compound & space group & system & experiment & method & remark & result \\
\hline
Cr$_5$PtNi$_4$ & P4/mmm & - & - & SevenNet-0 (machine-learned potential) & - & bulk modulus B$_0$ 244 GPa \\
TaSi4CGe4 & Imm2 & - & - & PBE & - & enthalpy of formation 0.25 eV per atom \\
Ti$_3$MoRuCo & P4mm & biaxially strained by -1% in the (001) plane & - & RPBE & - & magnetization M 0.06 μB per atom \\
ordered W$_{0.5}$Mo$_{0.5}$O$_3$ & - & 2D slab & - & LDA & doubtful & ionisation energy 8.92 eV \\
AgInSe$_2$ & P3m1 & - & AgInSe2 (I-42d): band gap = 1.23 eV (approximate) & PBE & - & calculated E$_g$ 0.00 eV \\
Sc$_2$In$_2$SeTe$_5$ & - & 2D slab & - & PW91 & doubtful & electron affinity 5.20 eV \\
CaCdF$_4$ & P4/mmm & +1.6% biaxial strain parallel to (100), zero out-of-plane strain & - & MS2 & - & calculated E$_g$ 4.20 eV \\
SrCaScTcO6 & F-43m & - & - & vdW-DF2 & - & electronic density of states near the Fermi level (within about 0.2 eV) 0.517 states/eV per atom \\
InGa$_2$As$_2$Sb & P3m1 & [1$\bar{1}$00] axis strained by +2.4%, remaining dimensions unchanged & - & PBEsol & - & total energy per atom referenced to zero strain 4.212 meV/atom; σ$_{uniaxial}$ (tensile > 0) 2.171 GPa \\
Ta5HfC3Si3 & Cm & -2% biaxial strain in the (001) plane & - & PBEsol & - & a-axis length 19.40 Å; b 3.070 Å; cell length c 5.631 Å; mass density 12.22 g/cm^3; average nearest-neighbor distance 2.249 Å; shortest Si–neighbor distance in the first coordination shell 2.391 Å \\
ordered Sc$_{0.5}$In$_{0.5}$N & P4/mmm & +1.2% [110] uniaxial strain & - & r2SCAN & - & volume 12.1 Å³ per atom \\
Ba$_8$Pb$_2$AsP & Amm2 & - & - & PBE & - & mass density 5.251 g/cm^3; average nearest-neighbor distance 3.411 Å; a-axis length 7.504 Å; b 7.415 Å; cell length c 18.40 Å; mean distance between the lead site and the 9 closest atoms 3.704 Å \\
AlBN$_2$ & P3m1 & - & - & PBE & - & enthalpy of formation -0.92 eV per atom \\
ZrVP$_2$Cl$_2$ & - & 2D slab, at the lattice parameters of ZrVAs$_2$Cl$_2$ & - & revPBE & - & electronic density of states near the Fermi level (within about 0.2 eV) 0.555 states/eV per atom; spin polarisation near the Fermi level 84.03 %; maximum site-projected spin moment 0.865 μB \\
ordered W$_{0.75}$Mo$_{0.25}$S$_2$ & Imm2 & biaxially strained by -2% in the (010) plane & - & PBE & - & hole effective mass (harmonic mean over directions) 0.735 mₑ \\
TiFe$_2$Co$_2$Ni$_7$ & P$\bar{4}$m2 & - & - & MS2 & - & electronic density of states near the Fermi level (within about 0.4 eV) 0.437 states/eV per atom; spin polarisation near the Fermi level -30.96 %; maximum site-projected spin moment 3.054 μB \\